Calculated properties

## MoW3Si8 (#12), uniaxial ε_[100] = -2.25%, ε⊥ = 0
GGA-PBEsol results
electronic DOS in a window of about ±0.4 eV centered on the Fermi energy: 0.118 states/eV per atom
strain energy Es: 10.97 meV atom⁻¹
uniaxial stress (tension positive): -11.85 GPa

## Pt3Ti2Se10 (#164)
PBE+D3(BJ) results
remark: doubtful
electronic DOS in a window of about ±0.4 eV centered on the Fermi energy: 0.305 states/eV per atom